At the r2SCAN+rVV10 level, the NaAu(CN3S2)2·3H2O (010) surface (P-1) (outermost layer N, subsurface N and NH, from the bulk band edges) shows a CBM depth below vacuum of 4.09 eV.